DFT results

compound  symmetry  functional  density [g/cm3]  mean nearest-neighbour distance [angstrom]  a-axis length [angstrom]  lattice parameter c [angstrom]  mean bond length between the O site and its 6 nearest neighbours [angstrom]
tetragonal GaOSc2Zr  P4/mmm, tetragonal  r2SCAN meta-GGA  5.336  2.340  4.270  4.554  2.182